{"compound": "Zr4Al2CN", "space_group": "P-3m1", "method": "PET-OMat-S (machine-learned potential)", "elastic constant C44 [GPa]": 86.94}
{"compound": "Rb2AuSbI6", "space_group": "P4/mmm, #123", "method": "MACE-MPA-0 (machine-learned potential)", "elastic constant C44 [GPa]": 3.32, "Poisson's ratio (Hill average)": 0.333, "longitudinal speed of sound in a polycrystal [km/s]": 2.261, "transverse speed of sound in a polycrystal [km/s]": 1.132, "elastic Debye temperature [K]": 106.6}